Calculated properties

According to r²SCAN+rVV10, a Si atom (bonded to 3 H, and to 3 Cu of the surface) of intact adsorbed Si2H6 on bare Cu(111) (coverage 1.14 per nm²) (remark: partly dissociated, with a bond stretched by over 18%; at best metastable, as a reacted form is lower) has a Si-H bond length (min) of 1.49 angstrom, a d_max(Si–H) of 1.61 angstrom, a distance from Si to the nearest surface Cu atom of 2.30 angstrom, a d_max(Si–Cu_surf) of 2.42 angstrom and a height along the surface normal, measured from the adsorbate-free slab's topmost heavy atom of 1.9 angstrom.
According to r²SCAN+rVV10//rev-vdW-DF2, the surface reaction SiCl4_ads → SiCl3_ads + Cl_ads on tetragonal MoSi2(110) terminated by both Mo and Si atoms (remark: the same calculation in rev-vdW-DF2 missed its lab check; the barrier may be too low, as DFT didn't follow the whole path) has an Ea from the adsorbed reactant of 0.25 eV and a TS energy vs. gas-phase reactant of -1.37 eV.
According to r²SCAN+rVV10, rutile TiO2 with 1 V for Ti and 1 N for O in 8 formula units (lowest arrangement found, stress-free, space group Cm) (remark: not checked against measurements) has an average V–ligand bond length of 1.821 angstrom, a shortest V bond length of 1.643 angstrom, an effective CN of V atoms of 4.3, a Δr_max(V) from the ideal site of 0.27 angstrom, an average Ti–ligand bond length of 1.949 angstrom and a shortest Ti bond length of 1.842 angstrom.
At the PBEsol (partly with r²SCAN force constants) + T-matrix and Boltzmann transport level, the point defect Au(Al) in alpha-alumina in #167 (+2 charge state, 1 × 10²⁰ defects per cm³, excluding phonon scattering by free carriers) (remark: the same calculation in r2SCAN missed its lab check on dopants that give free carriers; the defect's scattering is probably a little low; may not be converged in the phonon mesh) shows a κL (⊥ c, 300 K) of 23.2 W m-1 K-1 and a c-axis lattice thermal conductivity κL at 300 K of 23.5 W m-1 K-1.
At the PBE0-D3(BJ)//ωB97X-D3(BJ) level, the gas-phase ion-pair formation e⁻ + CoCp(C2H4)2 → CoCp(C2H4)⁻ + C2H4⁺ + e⁻ (remark: not checked against measurements; the double hybrid and the other functionals disagree) shows a 0 K thermochemical threshold energy of 10.23 eV.
According to HSE06 on r²SCAN geometries, an extra Ru atom in amorphous Nb2O5 (Fermi level at mid-gap) (remark: not checked against measurements; a learned potential made the glass) has an equilibrium charge state of 3 e.
At the r²SCAN+rVV10 level, In+Ta co-substituted Hf0.5Zr0.5O2 with the tetragonal P42/nmc structure (cation-site fractions: 12.5% In, 12.5% Ta) (σ = 0, single SQS configuration, Hf12Zr12In4Ta4O64) (remark: not checked against measurements) shows a smallest of the three pseudocubic lattice parameters of 5.065 angstrom, a median of the three pseudocubic lattice parameters of 5.076 angstrom and a pseudocubic long-axis length of 5.227 angstrom.
At the r²SCAN+rVV10 level, TiCl4 adsorbed on methylated amorphous SiO2 (a model of SiOCH), with 2.8 Si-CH3 and 1.4 OH per nm² (1.45 nm² cell) (remark: one patch of a glass that a learned potential made; the slab may have a lower form) shows a shift in the slab cell's dipole moment caused by adsorption (positive end towards vacuum counted as positive) of -0.32 e Å, a zero-point energy correction to the adsorption energy of 0.03 eV and a harmonic adsorption entropy at 250 °C and 1 bar of -168 J/(mol K).
According to CCSD(T)//ωB97X-D3(BJ), the dissociation of an isolated CBrI molecule into CI and Br⁻ upon capture of a free electron (remark: not checked against measurements) has a 0 K thermochemical threshold energy of -0.60 eV.
According to rev-vdW-DF2, the band of the Ru-S stretch of S bonded to C and three Ru (the lower in wavenumber of 2 such; one mode per cell) at the reacting site after the step EtSH → SEt* + H* (EtSH dissociates at a bond to H) on bare Ru(0001) (1.0 nm² cell) (remark: the product may have lower forms) has a bond length averaged over the stretching bonds of 2.296 angstrom.
At the RPBE + transition-state theory with r²SCAN vibrations level, the Al adatom on Al/Lu-terminated C15 Al2Lu(110) (bulk-truncated surface, most stable termination) (remark: the same calculation in r2SCAN missed its lab check on pure metals' adatoms; this ideal face wouldn't be stable in equilibrium) shows a log10 of the single-defect diffusivity in the [-110] direction in cm² s⁻¹ at 300 °C of -14.6.
According to r²SCAN ΔSCF, an O atom (of a hydroxyl; neighbours Zn at 1.94 Å (which has 4 O), In at 2.14 Å (6 O), Zn at 2.14 Å (5 O); H at 0.986 Å; 0.99 Å from the defect) at interstitial H (charge +1; as a hydroxyl; nearest metals In at 2.4 Å, Zn at 2.5 Å, Zn at 2.6 Å, In at 2.6 Å and Ga at 2.7 Å) in InGaZnO4 in the amorphous phase (remark: a learned potential made the glass; without the cell's charged background, about 0.2 eV higher per unit of positive charge) has an O 1s BE shift vs. mean O BE of the defect-free film of 1.64 eV.
According to a collision-limit estimate on r²SCAN-D4//PBE0-D3(BJ), the gas-phase reaction Hf(CF3)Cl3 → HfCl3 + CF3 (remark: not checked against measurements) has a log10(k∞,max/s⁻¹) at 200 °C of -12.1, a log10(k∞,max/s⁻¹) at 300 °C of -6.7 and a log10(k∞,max/s⁻¹) at 400 °C of -2.9.
According to rev-vdW-DF2, SiCl4 adsorbed on Ir(111), with a quarter layer of O in fcc hollows (2×2) (coverage 0.98 per nm², reacted: split into SiCl3 (on Ir and O) and Cl (on Ir), 1 Si-Cl bond opened) (remark: not checked against measurements; other products may be lower) has an energy change on reactive adsorption of the gas-phase molecule (negative if exothermic) of -1.85 eV.
At the PBE0-D3(BJ) level, gaseous [GaMe2(vinyl)]2 shows a μ of 0.22 D, a highest occupied molecular orbital eigenvalue, ε_HOMO of -7.39 eV, a theoretical HOMO–LUMO gap of 6.17 eV, a zero-point energy (ZPE) of 600.6 kJ mol⁻¹, an absolute entropy at 298 K (standard state) of 562 J/(mol K) and a harmonic vibrational frequency of the most intense IR band of 310 cm-1.
According to r²SCAN-D4//ωB97X-D3(BJ), the gas-phase dissociative electron attachment e⁻ + PEt → P⁻ + C2H5 (remark: not checked against measurements) has a 0 K thermochemical threshold energy of 1.75 eV.
According to optB88-vdW//rev-vdW-DF2, CoCl2 on Al/Co-terminated CoAl(110) (remark: the same calculation in rev-vdW-DF2 missed its lab check on binding energies) has a harmonic free energy of adsorption at 10 Pa and 200 °C of -1.61 eV, a harmonic free energy of adsorption at 10 Pa and 300 °C of -1.35 eV and a harmonic free energy of adsorption at 10 Pa and 400 °C of -1.08 eV.
According to DFT-HSE06, an O vacancy near the interface of HfO2/SiO2 on the (001) surface of Si (site bound to 3 Hf in a-HfO2, 2.7 Å away from interface 2, the first between SiO2 and HfO2) (remark: one site in one model; a lower structure may be missing; this method missed its lab check; includes rebonding) has a charge transition level above the Si VBM for +2 → +1, at the fixed geometry of the initial charge state of 2.02 eV, a relaxation energy after the vertical transition from charge +2 to +1 of 1.33 eV and a ΔQ between the relaxed geometries of charge states +2 and +1 of 10.1 amu^½ Å.
At the harmonic transition-state theory on r²SCAN+rVV10//rev-vdW-DF2 level, Cu–Cl bond cleavage in adsorbed CuCl, leaving Cu* and Cl*, on θ-CuAl2(001) with Al termination (remark: the same calculation in rev-vdW-DF2 missed its lab check on barriers; the surface itself rearranges; no saddle, as the path falls straight to the products) shows a log10 kf(200 °C) in s⁻¹ of 12.4, a log10 kf(300 °C) in s⁻¹ of 12.4, a log10 kf(400 °C) in s⁻¹ of 12.4, a log₁₀(k_−1/s⁻¹), reverse step, per site with θ = 1 for each reacting adsorbate, T = 300 °C of 11.7 and a log10 γ at 300 °C, γ = reaction probability per gas-surface collision of 0.0.
According to r²SCAN+rVV10 on r²SCAN geometries, an extra Al atom in amorphous InGaZnO4 (charge +3, mean over cells) (remark: not checked against measurements; a learned potential made the glass; a lower path may be missing) has an energy barrier to migrate 10 Å from the most stable site of 3.34 eV.
At the binary-encounter-Bethe (BEB) theory on Hartree-Fock orbitals with an ωB97M-V threshold level, gaseous Ru(NH2) (name: amidoruthenium) (remark: not checked against measurements; Hartree-Fock's electronic state may differ from DFT's) shows a total electron-impact ionization cross section at 50 eV of 9.45 Å², a total electron-impact ionization cross section at 70 eV of 9.76 Å², a total electron-impact ionization cross section at 100 eV of 9.44 Å², a total electron-impact ionization cross section at 200 eV of 7.56 Å², a total electron-impact ionization cross section at 500 eV of 4.50 Å² and a total electron-impact ionization cross section at 1000 eV of 2.75 Å².
According to ωB97X-D3(BJ), gaseous GaH2Et⁺ (doublet, cation of: ethyldihydridogallium) has a zero-point energy of 2.066 eV.
At the ωB97M-V//ωB97X-D3(BJ) level, the gas-phase dissociation AlCl2(NHtBu)⁺ → AlCl2⁺ + NHtBu (remark: not checked against measurements) shows a dissociation energy D_0 of 3.46 eV.
At the rev-vdW-DF2//r²SCAN+rVV10 level, the etch step (*Si)Si(OH)3 + H2O(g) → *SiH + Si(OH)4(g) (H2O breaking the last Si-Si back bond; once the site has reacted with 2 H2O) on Si0.5Ge0.5(100)(2×1) with two H per dimer (one on each atom) (Si site with initial bond lengths Si–O 1.63, 1.64, 1.65 Å and Si–Si 2.36 Å, 2.36 Å bond cleaved, 1.22 nm² cell) (remark: r2SCAN+rVV10 missed its lab check on barriers; may include the relief of strain in an etched pit; one random arrangement of the alloy) shows an Ea,rev (from adsorbed products) of 2.37 eV.